DFT results

When Sr₂ZrTaO₆ [Fm-3m, cubic] is calculated with DFT-HSE06, the calculated band gap is 0.00 eV.